Relaxed structures from a DFT study of these cases:
- an O vacancy with added H near the interface of monoclinic HfO2(001) on amorphous SiO2
- an O vacancy near the interface of monoclinic HfO2(001) on amorphous SiO2

They can include metastable forms and reference structures, such as a clean host or a free molecule. Learned potentials proposed many of the starting structures, and made any amorphous part.

A periodic cell (HHf50O177Si39, net moment 1 μB), relaxed in r2SCAN:
267
Lattice="11.4649 0 0 0.1224 11.5557 0 0 0 26.6217" pbc="T T T"
O 10.484 1.838 0.128
O 0.532 4.082 0.064
O 2.858 8.642 0.088
O 7.921 8.839 0.136
O 3.438 11.321 0.107
O 1.147 6.738 0.193
O 6.136 4.166 0.321
O 2.77 2.293 0.53
O 9.626 5.293 0.538
O 0.57 9.31 0.506
O 7.439 0.246 0.648
Hf 5.663 11.402 0.709
O 5.428 7.016 0.783
Hf 3.515 6.777 0.961
Hf 9.981 9.012 0.991
Hf 0.772 2.224 1.241
Hf 7.747 4.482 1.259
Hf 9.112 0.779 1.425
Hf 4.712 3.19 1.403
Hf 0.117 5.582 1.589
Hf 2.386 10.089 1.559
Hf 6.803 7.985 1.699
O 1.177 0.307 1.799
O 8.29 2.675 1.827
O 3.59 4.889 1.763
O 5.836 9.726 1.914
O 10.611 7.348 2.016
O 5.455 1.439 2.382
O 10.114 10.679 2.422
O 7.729 6.157 2.477
O 0.894 3.767 2.558
O 3.27 8.35 2.576
O 10.801 1.733 2.765
O 6.278 4.011 2.839
O 1.662 6.27 2.821
O 8.596 8.66 2.752
O 3.834 10.956 2.805
O 10.313 5.104 3.244
O 8.127 0.545 3.315
O 3.524 2.841 3.259
O 1.221 9.721 3.281
O 5.874 7.572 3.524
Hf 7.115 2.278 3.705
Hf 2.596 4.608 3.711
Hf 9.475 6.957 3.731
Hf 0.31 11.54 3.68
Hf 4.813 9.338 3.773
Hf 3.948 1.039 4.056
Hf 1.748 7.923 4.143
Hf 8.644 10.288 4.129
Hf 10.84 3.338 4.171
Hf 6.3 5.675 4.19
O 1.914 0.756 4.443
O 8.832 3.025 4.515
O 4.301 5.382 4.485
O 6.632 10.019 4.485
O 11.205 7.548 4.582
O 5.844 1.29 5.06
O 1.29 3.612 5.117
O 8.199 5.909 5.131
O 10.527 10.53 5.081
O 3.621 8.226 5.177
O 11.124 1.442 5.375
O 6.57 3.75 5.399
O 2.037 6.056 5.42
O 8.928 8.368 5.409
O 4.348 10.7 5.385
O 3.573 2 5.947
O 1.337 8.962 5.937
O 10.472 4.353 5.978
O 8.258 11.261 5.978
O 5.936 6.557 6.087
Hf 1.569 1.693 6.322
Hf 6.253 10.936 6.334
Hf 8.453 4.021 6.356
Hf 3.904 6.323 6.389
Hf 10.827 8.599 6.376
Hf 5.3 2.709 6.746
Hf 9.882 0.386 6.756
Hf 0.754 5.027 6.795
Hf 7.676 7.334 6.816
Hf 3.078 9.629 6.774
O 8.929 2.194 7.143
O 4.313 4.475 7.134
O 6.684 9.104 7.135
O 2.123 11.421 7.11
O 11.282 6.819 7.238
O 6.183 1.008 7.694
O 1.63 3.314 7.73
O 10.857 10.243 7.699
O 8.553 5.625 7.777
O 3.982 7.924 7.786
O 0.073 1.244 7.994
O 6.988 3.598 7.993
O 2.421 5.883 8.039
O 4.744 10.485 7.99
O 9.33 8.173 8.086
O 1.961 9.249 8.523
O 8.825 0.06 8.61
O 4.269 2.386 8.616
O 11.135 4.663 8.627
O 6.672 7.036 8.718
Hf 7.864 1.843 8.928
Hf 1.034 11.056 8.948
Hf 3.288 4.16 8.981
Hf 5.649 8.793 8.992
Hf 10.201 6.465 9.071
Hf 4.644 0.536 9.364
Hf 0.107 2.842 9.389
Hf 7.098 5.177 9.425
Hf 2.494 7.514 9.436
Hf 9.364 9.805 9.449
O 2.645 0.167 9.778
O 5.078 4.916 9.783
O 7.359 9.559 9.783
O 9.585 2.451 9.854
O 0.518 7.027 9.915
O 6.56 0.804 10.296
O 1.988 3.066 10.321
O 11.244 10.037 10.294
O 8.96 5.337 10.396
O 4.397 7.718 10.395
O 7.286 3.281 10.538
O 0.364 0.917 10.612
O 2.812 5.523 10.631
O 5.077 10.186 10.601
O 9.651 7.877 10.78
O 2.104 8.793 11.096
O 4.261 1.467 11.19
O 11.216 3.822 11.266
O 9.011 10.783 11.339
O 6.722 6.092 11.494
Hf 2.212 1.202 11.605
Hf 9.17 3.584 11.604
Hf 4.725 5.903 11.575
Hf 0.116 8.11 11.687
Hf 7.014 10.436 11.672
Hf 6.084 2.175 11.822
Hf 1.498 4.537 12.018
Hf 3.765 9.404 11.993
Hf 10.835 11.418 12.069
O 5.03 3.928 12.385
Hf 8.376 7.011 12.398
O 7.362 8.705 12.428
O 1.511 6.761 12.56
O 9.608 1.597 12.771
O 2.553 2.912 12.83
O 11.445 9.706 12.816
O 7.151 0.603 12.923
O 7.607 3.007 13.044
O 4.048 7.553 12.959
O 0.877 0.71 13.145
O 9.308 4.921 13.099
O 5.159 10.661 13.123
O 10.491 7.024 13.154
O 3.305 5.243 13.31
H 1.349 9.772 13.334
Si 3.964 3.363 13.526
O 4.889 1.849 13.602
Si 2.752 6.76 13.605
Si 8.228 1.629 13.655
O 0.445 4.738 13.655
O 2.255 9.479 13.741
Si 10.561 5.545 13.944
Si 4.863 0.297 14.225
O 8.115 6.954 14.377
O 10.551 11.312 14.687
O 3.386 0.208 14.822
Si 0.148 1.132 14.821
O 3.839 3.551 15.092
O 2.373 7.296 15.086
O 8.099 1.584 15.268
Si 1.884 8.853 15.252
O 9.138 9.16 15.376
O 5.897 0.266 15.459
O 10.403 5.424 15.548
O 0.311 9.004 15.519
Si 8.328 7.784 15.732
Si 10.484 10.012 15.691
O 1.11 0.272 15.933
Si 6.784 1.381 16.235
Si 2.727 11.333 16.167
O 2.752 9.701 16.313
O 5.996 2.795 16.409
O 6.875 8.044 16.377
Si 4.614 3.643 16.488
O 4.831 5.223 16.728
O 9.098 7.032 16.971
Si 10.285 5.947 17.07
O 10.404 10.452 17.252
O 3.345 0.418 17.446
O 0.192 6.689 17.527
O 3.58 3.075 17.576
O 4.624 7.747 17.577
O 7.124 0.826 17.708
Si 6.117 8.379 17.748
Si 4.234 6.199 17.879
O 6.252 9.968 17.895
O 2.652 6.036 18.056
O 10.029 4.794 18.219
Si 3.121 1.744 18.35
O 1.565 1.831 18.725
Si 1.246 6.431 18.726
Si 7.066 11.1 18.706
Si 10.177 10.637 18.836
O 6.677 7.728 19.145
O 4.986 5.715 19.226
O 8.574 10.678 19.152
O 10.804 0.43 19.317
O 4.088 1.656 19.62
O 1.432 7.753 19.62
Si 10.731 4.447 19.672
O 0.679 5.244 19.673
O 10.857 9.425 19.688
Si 0.408 1.53 19.814
O 11.021 2.89 19.964
Si 6.154 6.477 20.031
O 6.097 11.367 19.977
O 7.394 5.497 20.316
Si 0.772 8.978 20.417
O 1.871 10.179 20.421
Si 4.89 0.773 20.694
O 9.815 4.917 20.93
O 1.178 1.035 21.181
O 5.853 1.751 21.531
O 5.467 6.857 21.465
O 3.703 0.031 21.56
Si 8.341 5.057 21.55
Si 2.215 11.285 21.569
O 5.222 4.224 21.971
O 0.502 8.574 21.977
O 7.756 3.642 22.153
Si 6.255 3.042 22.382
Si 5.03 5.73 22.547
O 8.302 6.23 22.696
O 1.715 10.641 23
O 3.54 5.848 23.104
Si 0.733 9.368 23.373
O 5.996 5.846 23.842
O 6.061 2.517 23.916
Si 7.388 6.616 23.996
O 10.767 9.834 23.951
O 7.101 8.175 24.277
O 10.106 0.711 24.355
O 11.238 2.983 24.431
O 1.699 4.694 24.361
O 8.266 10.415 24.523
O 3.529 1.436 24.602
Si 3.213 5.188 24.558
O 1.317 8.425 24.564
O 10.698 5.497 24.77
Si 9.795 10.769 24.819
Si 4.806 2.443 24.912
O 4.125 3.898 24.942
Si 0.329 4.361 25.076
Si 11.082 1.613 25.226
O 8.128 6.019 25.315
Si 7.259 9.416 25.32
O 1.118 1.063 25.686
O 3.439 6.232 25.713
O 5.925 10.199 25.741
Si 9.669 6.21 25.786
Si 2.754 1.092 25.989
O 10.116 7.723 26.012
Si 1.36 8.222 26.17
O 5.211 1.835 26.384
O 9.961 10.764 26.44

A periodic cell (HHf50O177Si39, net moment 1 μB), relaxed in r2SCAN:
267
Lattice="11.4649 0 0 0.1224 11.5557 0 0 0 26.6217" pbc="T T T"
O 10.486 1.831 0.128
O 0.531 4.076 0.064
O 2.865 8.636 0.098
O 7.923 8.832 0.134
O 3.441 11.316 0.107
O 1.151 6.73 0.199
O 6.141 4.159 0.319
O 2.774 2.288 0.529
O 9.625 5.289 0.531
O 0.574 9.303 0.515
O 7.443 0.238 0.647
Hf 5.668 11.397 0.706
O 5.43 7.006 0.784
Hf 3.518 6.769 0.967
Hf 9.982 9.005 0.993
Hf 0.775 2.217 1.241
Hf 7.751 4.475 1.258
Hf 9.114 0.773 1.426
Hf 4.715 3.183 1.401
Hf 0.116 5.574 1.589
Hf 2.391 10.085 1.564
Hf 6.804 7.979 1.697
O 1.181 0.302 1.801
O 8.293 2.668 1.827
O 3.592 4.88 1.762
O 5.835 9.72 1.91
O 10.611 7.34 2.015
O 5.457 1.431 2.379
O 10.117 10.672 2.425
O 7.729 6.151 2.474
O 0.895 3.76 2.557
O 3.271 8.342 2.579
O 10.803 1.726 2.764
O 6.279 4.004 2.837
O 1.664 6.262 2.819
O 8.597 8.654 2.75
O 3.835 10.949 2.808
O 10.31 5.096 3.24
O 8.128 0.538 3.314
O 3.525 2.832 3.256
O 1.222 9.715 3.281
O 5.877 7.566 3.523
Hf 7.115 2.27 3.704
Hf 2.596 4.6 3.708
Hf 9.474 6.95 3.73
Hf 0.31 11.533 3.681
Hf 4.815 9.331 3.773
Hf 3.948 1.032 4.057
Hf 1.748 7.916 4.142
Hf 8.644 10.282 4.13
Hf 10.84 3.331 4.169
Hf 6.302 5.668 4.186
O 1.915 0.746 4.445
O 8.833 3.015 4.515
O 4.302 5.376 4.479
O 6.633 10.013 4.484
O 11.203 7.541 4.581
O 5.843 1.284 5.058
O 1.29 3.604 5.115
O 8.198 5.903 5.126
O 10.529 10.523 5.088
O 3.62 8.22 5.173
O 11.123 1.436 5.375
O 6.57 3.741 5.396
O 2.036 6.049 5.414
O 8.927 8.364 5.405
O 4.35 10.693 5.386
O 3.572 1.991 5.945
O 1.335 8.959 5.932
O 10.471 4.35 5.97
O 8.258 11.257 5.977
O 5.935 6.549 6.083
Hf 1.568 1.686 6.322
Hf 6.254 10.929 6.337
Hf 8.452 4.014 6.351
Hf 3.905 6.311 6.382
Hf 10.825 8.597 6.373
Hf 5.3 2.697 6.745
Hf 9.881 0.38 6.761
Hf 0.754 5.02 6.788
Hf 7.669 7.336 6.814
Hf 3.078 9.621 6.769
O 8.935 2.191 7.148
O 4.312 4.463 7.126
O 6.677 9.101 7.136
O 2.123 11.415 7.114
O 11.284 6.817 7.233
O 6.185 0.999 7.694
O 1.626 3.308 7.724
O 10.856 10.234 7.716
O 8.552 5.623 7.767
O 3.979 7.918 7.773
O 0.073 1.234 7.994
O 6.99 3.591 7.986
O 2.423 5.872 8.029
O 4.736 10.477 7.997
O 9.325 8.172 8.078
O 1.955 9.237 8.512
O 8.82 0.054 8.604
O 4.267 2.371 8.614
O 11.125 4.657 8.614
O 6.674 7.036 8.712
Hf 7.859 1.838 8.929
Hf 1.038 11.043 8.945
Hf 3.292 4.146 8.977
Hf 5.638 8.791 9.009
Hf 10.191 6.46 9.051
Hf 4.634 0.52 9.376
Hf 0.105 2.843 9.382
Hf 7.093 5.177 9.412
Hf 2.521 7.499 9.415
Hf 9.357 9.803 9.458
O 2.631 0.167 9.787
O 5.086 4.9 9.77
O 7.354 9.552 9.786
O 9.581 2.438 9.866
O 0.521 7.001 9.907
O 6.547 0.808 10.297
O 1.981 3.063 10.313
O 11.25 10.036 10.34
O 8.96 5.335 10.379
O 4.401 7.678 10.357
O 7.282 3.283 10.533
O 0.351 0.93 10.602
O 2.818 5.508 10.62
O 5.06 10.176 10.621
O 9.669 7.871 10.759
O 2.096 8.786 11.057
O 4.249 1.469 11.195
O 11.208 3.826 11.255
O 8.982 10.839 11.299
O 6.736 6.106 11.491
Hf 2.205 1.184 11.624
Hf 9.159 3.612 11.591
Hf 4.735 5.905 11.563
Hf 0.165 8.083 11.631
Hf 6.98 10.451 11.67
Hf 6.068 2.187 11.82
Hf 1.501 4.525 12.004
Hf 10.786 11.511 12.02
Hf 3.682 9.429 12.088
O 5.02 3.936 12.382
Hf 8.393 7.037 12.394
O 7.399 8.734 12.431
O 1.53 6.745 12.529
O 9.595 1.615 12.777
O 2.543 2.898 12.834
O 11.154 9.675 12.816
O 7.147 0.625 12.921
O 4.076 7.501 12.929
O 7.602 3.034 13.038
O 0.815 0.678 13.142
O 9.31 4.951 13.091
O 10.532 7.035 13.132
O 5.171 10.687 13.125
O 3.285 5.218 13.32
Si 3.946 3.391 13.53
O 4.89 1.872 13.606
O 0.445 4.73 13.641
Si 2.758 6.756 13.598
Si 8.207 1.657 13.658
O 2.399 9.415 13.678
H 11.401 9.536 13.75
Si 10.578 5.558 13.932
Si 4.855 0.32 14.226
O 8.162 7.004 14.379
O 3.371 0.23 14.808
Si 0.116 1.16 14.831
O 10.513 11.346 14.778
O 3.823 3.542 15.104
O 2.339 7.291 15.07
Si 1.934 8.896 15.129
O 8.08 1.615 15.27
O 0.314 9.089 15.337
O 5.882 0.286 15.469
O 10.424 5.452 15.538
O 9.146 9.185 15.498
Si 8.331 7.788 15.765
Si 10.488 10.049 15.777
O 1.104 0.347 15.944
Si 6.771 1.4 16.243
Si 2.708 11.357 16.153
O 2.689 9.729 16.292
O 5.983 2.81 16.432
O 6.863 8.028 16.381
Si 4.595 3.651 16.498
O 4.81 5.234 16.724
O 9.073 6.997 16.993
Si 10.29 5.944 17.069
O 10.536 10.41 17.344
O 3.345 0.424 17.432
O 0.172 6.725 17.534
O 3.567 3.084 17.594
O 4.61 7.764 17.575
O 7.13 0.834 17.709
Si 6.107 8.385 17.748
Si 4.218 6.216 17.872
O 6.265 9.973 17.883
O 2.636 6.053 18.046
O 10.058 4.774 18.205
Si 3.123 1.738 18.353
O 1.57 1.81 18.746
Si 1.239 6.461 18.722
Si 7.075 11.103 18.701
Si 10.2 10.639 18.907
O 6.662 7.739 19.15
O 8.586 10.679 19.138
O 4.968 5.728 19.22
O 10.798 0.446 19.385
O 4.1 1.639 19.614
O 1.44 7.784 19.612
Si 10.744 4.457 19.673
O 0.677 5.28 19.679
O 10.848 9.437 19.789
Si 0.425 1.539 19.853
O 11.056 2.91 19.992
Si 6.14 6.482 20.028
O 6.112 11.357 19.979
O 7.379 5.499 20.307
O 1.881 10.194 20.446
Si 0.793 8.983 20.453
Si 4.906 0.768 20.694
O 9.806 4.928 20.913
O 1.202 1.05 21.218
O 5.872 1.754 21.516
Si 8.334 5.066 21.538
O 5.457 6.855 21.466
O 3.725 0.035 21.575
Si 2.236 11.294 21.596
O 5.218 4.22 21.968
O 0.556 8.553 22.007
O 7.756 3.651 22.15
Si 6.258 3.044 22.377
Si 5.027 5.726 22.547
O 8.299 6.24 22.682
O 1.737 10.645 23.025
O 3.539 5.844 23.108
Si 0.759 9.366 23.394
O 6 5.84 23.837
O 6.061 2.51 23.907
Si 7.389 6.616 23.988
O 10.786 9.829 23.954
O 7.096 8.172 24.273
O 10.111 0.703 24.355
O 11.235 2.978 24.432
O 1.704 4.68 24.364
O 8.278 10.402 24.52
O 3.53 1.431 24.6
Si 3.215 5.181 24.562
O 1.334 8.42 24.581
O 10.706 5.495 24.768
Si 9.806 10.76 24.82
Si 4.809 2.437 24.909
O 4.132 3.893 24.942
Si 0.331 4.355 25.076
Si 11.084 1.608 25.226
O 8.135 6.018 25.302
Si 7.263 9.411 25.317
O 1.12 1.059 25.686
O 3.439 6.224 25.718
O 5.931 10.198 25.735
Si 9.673 6.207 25.781
Si 2.758 1.087 25.988
O 10.121 7.72 26.012
Si 1.367 8.215 26.184
O 5.216 1.828 26.38
O 9.968 10.756 26.441

A periodic cell (HHf50O177Si39, net moment 1 μB), relaxed in r2SCAN:
267
Lattice="11.4649 0 0 0.1224 11.5557 0 0 0 26.6217" pbc="T T T"
O 10.491 1.832 0.122
O 0.535 4.078 0.058
O 2.862 8.639 0.085
O 7.923 8.835 0.131
O 3.445 11.319 0.107
O 1.15 6.734 0.188
O 6.138 4.164 0.317
O 2.774 2.29 0.524
O 9.624 5.288 0.528
O 0.573 9.305 0.502
O 7.443 0.241 0.64
Hf 5.668 11.398 0.704
O 5.429 7.01 0.777
Hf 3.517 6.77 0.957
Hf 9.984 9.005 0.986
Hf 0.777 2.217 1.237
Hf 7.75 4.474 1.255
Hf 9.116 0.772 1.419
Hf 4.714 3.184 1.399
Hf 0.117 5.575 1.582
Hf 2.391 10.081 1.558
Hf 6.802 7.98 1.693
O 1.184 0.301 1.798
O 8.292 2.666 1.821
O 3.591 4.882 1.758
O 5.835 9.721 1.91
O 10.613 7.34 2.011
O 5.454 1.429 2.376
O 10.116 10.67 2.417
O 7.728 6.149 2.47
O 0.894 3.759 2.552
O 3.271 8.34 2.571
O 8.597 8.651 2.746
O 10.804 1.723 2.76
O 6.278 4 2.835
O 1.661 6.26 2.816
O 3.832 10.943 2.814
O 10.309 5.094 3.233
O 8.126 0.534 3.306
O 3.519 2.828 3.252
O 1.218 9.709 3.272
O 5.874 7.562 3.518
Hf 7.114 2.266 3.7
Hf 2.593 4.598 3.706
Hf 9.473 6.946 3.725
Hf 0.311 11.529 3.675
Hf 4.815 9.327 3.775
Hf 3.948 1.03 4.055
Hf 1.749 7.913 4.137
Hf 8.644 10.278 4.121
Hf 10.839 3.329 4.164
Hf 6.3 5.665 4.182
O 1.916 0.733 4.449
O 8.831 3.013 4.508
O 4.301 5.369 4.477
O 6.632 10.007 4.482
O 11.205 7.532 4.58
O 5.842 1.28 5.054
O 1.288 3.598 5.112
O 8.197 5.899 5.122
O 10.527 10.519 5.075
O 3.619 8.214 5.169
O 11.126 1.433 5.37
O 6.568 3.736 5.395
O 2.036 6.042 5.415
O 8.927 8.357 5.404
O 4.356 10.685 5.401
O 3.571 1.991 5.939
O 1.337 8.96 5.927
O 10.467 4.348 5.966
O 8.256 11.253 5.965
O 5.934 6.542 6.079
Hf 1.569 1.677 6.321
Hf 8.45 4.01 6.347
Hf 6.259 10.918 6.339
Hf 3.905 6.303 6.382
Hf 10.828 8.581 6.37
Hf 9.881 0.374 6.746
Hf 5.3 2.69 6.742
Hf 0.749 5.007 6.79
Hf 7.669 7.327 6.813
Hf 3.077 9.611 6.774
O 8.933 2.186 7.135
O 4.31 4.455 7.129
O 6.667 9.089 7.135
O 2.145 11.418 7.129
O 11.294 6.808 7.24
O 6.176 0.989 7.69
O 1.627 3.295 7.726
O 10.856 10.229 7.695
O 8.541 5.614 7.768
O 3.975 7.904 7.771
O 0.071 1.224 7.991
O 6.988 3.58 7.987
O 2.414 5.857 8.032
O 4.738 10.457 8.037
O 9.334 8.153 8.072
O 1.946 9.225 8.508
O 8.811 0.043 8.576
O 4.257 2.357 8.615
O 11.126 4.64 8.617
O 6.659 7.028 8.71
Hf 7.867 1.829 8.917
Hf 3.286 4.138 8.979
Hf 5.63 8.776 9.017
Hf 1.043 11.048 8.956
Hf 10.204 6.448 9.076
Hf 4.634 0.519 9.385
Hf 0.103 2.82 9.389
Hf 7.104 5.168 9.409
Hf 2.462 7.481 9.406
Hf 9.398 9.794 9.415
O 2.654 0.108 9.83
O 5.083 4.902 9.764
O 7.369 9.532 9.752
O 9.579 2.43 9.853
O 0.502 6.989 9.931
O 6.556 0.807 10.289
O 1.981 3.059 10.318
O 11.257 10.025 10.286
O 8.959 5.317 10.386
O 4.354 7.712 10.367
O 7.28 3.279 10.537
O 0.377 0.905 10.61
O 2.816 5.505 10.627
O 5.098 10.192 10.728
O 9.636 7.876 10.776
O 2.046 8.781 11.049
O 4.256 1.47 11.199
O 9.013 10.842 11.241
O 11.2 3.81 11.26
Hf 4.731 5.905 11.545
O 6.725 6.126 11.473
Hf 2.198 1.195 11.634
Hf 9.157 3.566 11.602
Hf 7.081 10.445 11.588
Hf 0.099 8.123 11.733
Hf 6.066 2.183 11.816
Hf 1.471 4.542 12.005
Hf 3.605 9.363 12.019
Hf 10.828 11.393 12.095
O 5.028 3.945 12.378
Hf 8.373 7.034 12.401
O 7.368 8.756 12.475
O 1.527 6.744 12.565
O 9.572 1.573 12.768
O 2.54 2.927 12.833
O 11.145 9.644 12.824
O 7.112 0.57 12.926
O 4.091 7.492 12.93
O 7.578 2.986 13.05
O 9.278 4.895 13.102
O 10.473 6.98 13.149
O 0.854 0.702 13.155
O 3.293 5.215 13.342
Si 3.923 3.469 13.523
O 5.206 10.56 13.478
O 4.877 1.861 13.592
Si 2.765 6.762 13.615
Si 8.197 1.605 13.654
O 0.427 4.712 13.651
O 2.432 9.415 13.663
Si 10.54 5.51 13.943
H 5.685 9.925 14.042
Si 4.795 0.44 14.379
O 8.087 6.952 14.375
O 10.515 11.345 14.699
Si 0.097 1.156 14.824
O 3.298 0.345 14.869
O 3.891 3.539 15.104
O 2.381 7.309 15.083
Si 1.924 8.91 15.112
O 8.079 1.573 15.271
O 0.348 9.04 15.428
O 9.159 9.139 15.357
O 10.377 5.402 15.547
O 5.827 0.374 15.595
Si 8.328 7.784 15.726
Si 10.509 10.002 15.652
O 1.032 0.333 15.988
Si 2.643 11.376 16.2
Si 6.811 1.465 16.303
O 2.723 9.755 16.254
O 6.872 8.097 16.356
O 6.066 2.9 16.456
Si 4.649 3.698 16.502
O 4.819 5.288 16.705
O 9.064 7.009 16.969
Si 10.263 5.932 17.066
O 10.419 10.398 17.232
O 3.282 0.434 17.481
O 0.162 6.686 17.52
O 3.633 3.097 17.587
O 4.629 7.807 17.574
Si 6.13 8.423 17.745
O 7.157 0.893 17.764
Si 4.224 6.259 17.862
O 6.295 10.012 17.886
O 2.646 6.075 18.035
O 10.013 4.776 18.213
Si 3.133 1.783 18.367
Si 1.23 6.433 18.708
Si 7.1 11.133 18.726
O 1.586 1.939 18.756
Si 10.21 10.64 18.807
O 6.684 7.759 19.138
O 8.61 10.71 19.149
O 10.861 0.437 19.243
O 4.981 5.758 19.202
O 4.115 1.663 19.621
O 0.681 5.225 19.642
O 1.412 7.742 19.621
Si 10.724 4.441 19.664
O 10.868 9.444 19.697
Si 0.418 1.549 19.804
O 10.992 2.882 19.981
Si 6.154 6.503 20.018
O 6.119 11.368 19.993
O 7.39 5.516 20.3
Si 0.777 8.976 20.419
O 1.893 10.163 20.422
Si 4.904 0.776 20.701
O 9.815 4.938 20.916
O 1.179 1.023 21.166
O 5.863 1.753 21.54
Si 8.34 5.075 21.535
O 5.464 6.868 21.455
O 3.71 0.035 21.556
Si 2.223 11.279 21.563
O 5.223 4.231 21.956
O 0.507 8.572 21.978
O 7.757 3.659 22.14
Si 6.259 3.055 22.378
Si 5.03 5.737 22.534
O 8.301 6.246 22.681
O 1.72 10.642 22.996
O 3.541 5.851 23.095
Si 0.739 9.367 23.372
O 5.998 5.849 23.828
O 6.068 2.535 23.915
Si 7.389 6.621 23.985
O 10.773 9.831 23.951
O 7.098 8.177 24.27
O 10.111 0.707 24.351
O 11.248 2.977 24.425
O 1.7 4.698 24.353
Si 3.215 5.19 24.55
O 8.27 10.413 24.519
O 3.538 1.433 24.597
O 1.325 8.423 24.561
O 10.698 5.49 24.762
Si 9.8 10.767 24.816
Si 4.811 2.447 24.909
O 4.124 3.898 24.936
Si 0.334 4.358 25.069
Si 11.09 1.608 25.22
O 8.131 6.019 25.299
Si 7.261 9.416 25.315
O 1.125 1.055 25.681
O 3.442 6.233 25.706
O 5.927 10.198 25.734
Si 9.669 6.205 25.777
Si 2.762 1.088 25.984
O 10.119 7.717 26.006
Si 1.365 8.218 26.166
O 5.216 1.834 26.379
O 9.965 10.76 26.437
